Computed values

crystal	space group	functional	volume [Å³ per atom]
Ir1 Pt1	I4₁/amd	PBEsol	15
Al1 Co3 Y2	R3̄m	PET-OMat-S (machine-learned potential)	16